Computed values

* amorphous SiO2 with 4.1 OH groups/nm², O atom (in ClH2OSi; bonded to H and Si; donating an H bond to O) of the adsorbed product of the step O-SiHCl2* + H2O → O-SiHCl(OH)* + HCl (earlier: SiHCl3 binds at O-H and loses Cl as HCl), coverage 0.69 per nm²: r2SCAN+rVV10 (remark: one small patch, and a learned potential made the glass; the surface is metastable, as it has a lower form; the product may have lower forms) length of the O–H bond 0.98 angstrom, length of the O–Si bond 1.61 angstrom, H-to-acceptor separation in the H bond donated to oxygen 1.83 angstrom, z coordinate relative to the highest non-hydrogen atom of the slab without adsorbate 1.0 angstrom
* amorphous Al2O3 with 7.2 OH groups/nm², surface O atom (bonded to H and 2 Al; donating an H bond to O; 2.5 Å below the adsorbate-free surface's top heavy atom) beside intact adsorbed SiH2Cl2, coverage 0.90 per nm²: r2SCAN+rVV10 (remark: one small patch, and a learned potential made the glass; the surface is metastable, as it has a lower form; a bond of the surface opens) length of the O–H bond 1.02 angstrom, length of the O–Al bond 1.80 angstrom, H-to-acceptor separation in the H bond donated to oxygen 1.61 angstrom
* hydroxylated (-111) surface of monoclinic HfO2 with 2.3 terminal and 2.3 bridging OH groups per nm², O atom (bonded to H and O, and to Hf of the surface; donating an H bond to O) of intact adsorbed H2O2, coverage 0.76 per nm²: r2SCAN+rVV10 length of the O–H bond 1.02 angstrom, d(O–O) 1.45 angstrom, bond length between adsorbate O and surface Hf 2.30 angstrom, H-to-acceptor separation in the H bond donated to oxygen 1.57 angstrom, z coordinate relative to the highest non-hydrogen atom of the slab without adsorbate 0.4 angstrom